{"formula": "unimolecular decomposition of SF2Cl(g) to SFCl(g) and F(g)", "xc": "CCSD(T)//ωB97X-D3(BJ)", "remark": "not checked against measurements", "bond cleavage energy at 0 K [eV]": 2.00}
{"formula": "the gas-phase dissociation AsFCl → AsF + Cl", "xc": "CCSD(T)//ωB97X-D3(BJ)", "remark": "not checked against measurements", "bond cleavage energy at 0 K [eV]": 3.21}
{"formula": "the gas-phase dissociation InMeEt → InMe + C2H5", "xc": "r²SCAN-D4//ωB97X-D3(BJ)", "remark": "not checked against measurements", "bond cleavage energy at 0 K [eV]": 0.84}
{"formula": "the gas-phase dissociation SnCl2(NH3) → SnCl(NH3) + Cl", "xc": "r²SCAN-D4//ωB97X-D3(BJ)", "remark": "not checked against measurements", "bond cleavage energy at 0 K [eV]": 4.18}
{"formula": "gas-phase dissociation MgCp(SMe) → Mg(SMe) + Cp", "xc": "r²SCAN-D4//ωB97X-D3(BJ)", "remark": "not checked against measurements", "bond cleavage energy at 0 K [eV]": 3.41}
{"formula": "CF3 + CH2 dissociation channel of the isolated CF3CH2 molecule", "case": "parent molecule: 2,2,2-trifluoroethyl radical", "xc": "CCSD(T)//ωB97X-D3(BJ)", "remark": "not checked against measurements", "bond cleavage energy at 0 K [eV]": 4.58}
{"formula": "CFI + CF2 dissociation channel of the isolated C2F3I molecule", "case": "parent molecule: trifluoroiodoethylene", "xc": "ωB97M-V//ωB97X-D3(BJ)", "remark": "not checked against measurements", "bond cleavage energy at 0 K [eV]": 3.69}
{"formula": "CuCl + C2H4 dissociation channel of the isolated CuCl(C2H4) molecule", "xc": "CCSD(T)//ωB97X-D3(BJ)", "remark": "not checked against measurements", "bond cleavage energy at 0 K [eV]": 1.80}
{"formula": "the gas-phase dissociation TaF5(NCMe) → TaF5 + MeCN", "case": "NCMe: acetonitrile", "xc": "ωB97M-V//ωB97X-D3(BJ)", "remark": "not checked against measurements", "bond cleavage energy at 0 K [eV]": 0.99}
{"formula": "gas-phase dissociation SiMe3(NEtMe) → SiMe3 + NEtMe", "xc": "B2GP-PLYP-D3(BJ)//ωB97X-D3(BJ)", "remark": "not checked against measurements", "bond cleavage energy at 0 K [eV]": 4.01}
{"formula": "the gas-phase dissociation WOCl4(NHMe2) → WOCl3(NHMe2) + Cl", "xc": "r²SCAN-D4//ωB97X-D3(BJ)", "remark": "not checked against measurements", "bond cleavage energy at 0 K [eV]": 2.57}
{"formula": "unimolecular decomposition of GaHCl2(g) to GaHCl(g) and Cl(g)", "xc": "CCSD(T)//ωB97X-D3(BJ)", "remark": "not checked against measurements", "bond cleavage energy at 0 K [eV]": 4.36}
{"formula": "gas-phase dissociation SiMeCl → SiMe + Cl", "xc": "ωB97M-V//ωB97X-D3(BJ)", "remark": "not checked against measurements", "bond cleavage energy at 0 K [eV]": 4.64}
{"formula": "gas-phase dissociation GaMe(NHtBu) → Ga(NHtBu) + CH3", "xc": "B2GP-PLYP-D3(BJ)//ωB97X-D3(BJ)", "remark": "not checked against measurements", "bond cleavage energy at 0 K [eV]": 1.08}
{"formula": "the gas-phase dissociation GaH(NMe3) → GaH + NMe3", "xc": "ωB97M-V//ωB97X-D3(BJ)", "remark": "not checked against measurements", "bond cleavage energy at 0 K [eV]": 0.57}
{"formula": "the gas-phase dissociation OsH → Os + H", "xc": "CCSD(T)//ωB97X-D3(BJ)", "remark": "not checked against measurements", "bond cleavage energy at 0 K [eV]": 2.49}
{"formula": "the gas-phase dissociation AlCl2(AsH3) → AlCl2 + AsH3", "xc": "r²SCAN-D4//ωB97X-D3(BJ)", "remark": "not checked against measurements", "bond cleavage energy at 0 K [eV]": 0.44}
{"formula": "gas-phase dissociation AlCl2(OSiMe3) → AlCl2 + OSiMe3", "xc": "PBE0-D3(BJ)//ωB97X-D3(BJ)", "remark": "not checked against measurements", "bond cleavage energy at 0 K [eV]": 5.44}
{"formula": "unimolecular decomposition of NHCl(g) to NCl(g) and H(g)", "xc": "CCSD(T)//ωB97X-D3(BJ)", "remark": "not checked against measurements", "bond cleavage energy at 0 K [eV]": 3.29}
{"formula": "the gas-phase dissociation SiH3CH2SiH2Me → SiH3CH2SiHCH3 + H", "case": "parent molecule: 1,3-disilabutane", "xc": "PBE0-D3(BJ)//ωB97X-D3(BJ)", "remark": "not checked against measurements", "bond cleavage energy at 0 K [eV]": 3.72}
{"formula": "unimolecular decomposition of TeOBr2(g) to TeBr2(g) and O(g)", "xc": "CCSD(T)//ωB97X-D3(BJ)", "remark": "not checked against measurements", "bond cleavage energy at 0 K [eV]": 3.62}
{"formula": "the gas-phase dissociation HfCl4(PH3) → HfCl3(PH3) + Cl", "xc": "r²SCAN-D4//ωB97X-D3(BJ)", "remark": "not checked against measurements", "bond cleavage energy at 0 K [eV]": 5.06}
{"formula": "unimolecular decomposition of FeOF2(g) to FeOF(g) and F(g)", "xc": "B2GP-PLYP-D3(BJ)//ωB97X-D3(BJ)", "remark": "not checked against measurements; the double hybrid and the other functionals disagree; spin-contaminated; an electronic state is unsure; a ground state's spin is unsure", "bond cleavage energy at 0 K [eV]": 2.14}
{"formula": "gas-phase dissociation 1-C6H12 → CH2CHCH2CH2CH2 + CH3", "case": "parent molecule: 1-hexene", "xc": "CCSD(T)//ωB97X-D3(BJ)", "remark": "not checked against measurements", "bond cleavage energy at 0 K [eV]": 3.77}